{"formula": "dried a-SiO₂ with strained, exposed Si atoms and 1.4 free OH groups per nm²", "case": "C atom (bonded to 2 H, N and C; one of 4 alike) of intact adsorbed Hf(NEtMe)4, 0.69 nm⁻² coverage", "xc": "HSE06 ΔSCF on r²SCAN+rVV10 geometries", "remark": "not checked against measurements; one small patch, and a learned potential made the glass; the surface is metastable, as it has a lower form; at best metastable, as a reacted form is lower", "C 1s BE shift from C with 2 H, N and C as bonded neighbors in TEMAH vapor [eV]": 0.18}
{"formula": "clean Ru(0001)", "case": "C atom (in C8H20N2Si; bonded to 3 H and C; C-C 1.52 Å; one of 3 alike) of reacted SiH2(NHtBu)2 (split into C8H21N2Si (on Ru) and H (on Ru)), 0.63 nm⁻² coverage", "xc": "PBEsol ΔSCF on r²SCAN+rVV10 geometries", "remark": "not checked against measurements; other products may be lower", "core-level C 1s binding-energy shift (relative to C bonded to 3 H and C in gaseous SiH2(NHtBu)2, after adding the adsorbate-free surface's work function) [eV]": -0.63}
{"formula": "α-Al₂O₃", "sg": "R-3c", "case": "carbon–silicon defect pair (C_Al–Si_Al), charge +2, atom: C with 3 O at 1.30 Å, part of the defect", "xc": "HSE06 ΔSCF on r²SCAN geometries", "remark": "such values missed their lab check", "C 1s core-level binding energy shift relative to substitutional C on the Al site in charge state +1 [eV]": 0.33}
{"formula": "Mo(110)-(2×1) with 0.5 ML of O in threefold hollow sites", "case": "C atom (bonded to 3 H and C; one of 2 alike) of intact adsorbed acetone, 0.89 nm⁻² coverage", "xc": "PBEsol ΔSCF on r²SCAN+rVV10 geometries", "remark": "not checked against measurements", "core-level C 1s binding-energy shift (relative to C bonded to 3 H and C in gaseous acetone, after adding the adsorbate-free surface's work function) [eV]": -0.69}
{"formula": "monoclinic HfO2", "sg": "P21/c", "case": "C on O's site next to S on O's site, charge -2, on the O site with 4 Hf at 2.14 to 2.25 Å and the O site with 3 Hf at 2.04 to 2.14 Å, atom: C with 4 Hf at 2.09 to 2.17 Å and 2 O at 2.61 to 2.69 Å, part of the defect", "xc": "PBEsol ΔSCF on r²SCAN geometries", "remark": "such values missed their lab check", "ΔE_B(C 1s) relative to C_i (q = +4) [eV]": -11.59}